Computed values

According to DFT (r2SCAN), Ni6CuAgIn4 (I4/mmm) has a bulk modulus B of 145 GPa.
At the DFT (r2SCAN) level, Ti2CoNi (I4/mmm) shows a bulk modulus B of 166 GPa.
At the SevenNet-0 (machine-learned potential) level, ScAg5 (C2/m) shows a bulk modulus B of 82 GPa.
According to GFN1-xTB (tight binding), Ir8Co (I4/mmm) has a bulk modulus B of 174 GPa.
According to SevenNet-0 (machine-learned potential), Pt5Ni7 (Cm) has a bulk modulus B of 218 GPa.
According to MACE-MPA-0 (machine-learned potential), TiZr3SiGe (P-6m2) has a bulk modulus B of 133 GPa.
At the BEEF-vdW level, Rb3NbO4 (I-42m) shows a bulk modulus B of 27 GPa.
According to DFT-PBEsol, lead diiodide (PbI2) (Pnma) has a bulk modulus B of 10 GPa. As measured, PbI2 (P-3m1) has a bulk modulus of 15.3 GPa.
According to vdW-DF-cx, CaSnBr4 (C2/m) has a bulk modulus B of 14 GPa.
According to PET-OMat-S (machine-learned potential), CdAl4P4S (R3m) has a bulk modulus B of 76 GPa.
According to PET-MAD-S 1.6+D3(BJ) (machine-learned potential), Cs2Ag2ZrSe4 (P1) has a bulk modulus B of 19 GPa.
At the DFT-PBEsol level, Ba2SnGeO6 (P4/mmm) shows a bulk modulus B of 155 GPa.
According to DFT-PBEsol, MgZn3Se3Te (Amm2) has a bulk modulus B of 56 GPa.
At the DFT-PBEsol level, CsCl-type ruthenium monosilicide (Pm-3m) shows a bulk modulus B of 276 GPa.
According to PET-OMat-S (machine-learned potential), WCo2 (Fd-3m) has a bulk modulus B of 232 GPa.
According to PET-OMat-S (machine-learned potential), Ta2MnIn (P4/mmm) has a bulk modulus B of 155 GPa.
At the PET-MAD-S 1.6 (machine-learned potential) level, In5AlSb6 (Pm) shows a bulk modulus B of 44 GPa.
At the DFT-PBEsol level, Pb3Sn2HgSe6 (C2/m) shows a bulk modulus B of 56 GPa.
At the SevenNet-l3i5 (machine-learned potential) level, UGeO4 (I4_1/amd) shows a bulk modulus B of 149 GPa.
According to PET-MAD-S 1.6 (machine-learned potential), CaInBr6 (Fm-3m) has a bulk modulus B of 22 GPa.
According to PET-OMat-S (machine-learned potential), CoNiSn (F-43m) (remark: not the ground state) has a bulk modulus B of 118 GPa.
At the HISS level, K5AgO2Se (P4/mmm) shows a bulk modulus B of 27 GPa.
At the DFT (r2SCAN) level, CdAlAsTe (R3m) shows a bulk modulus B of 55 GPa.
At the hybrid DFT (HSE06) level, VRe7 (P4/mmm) shows a bulk modulus B of 380 GPa.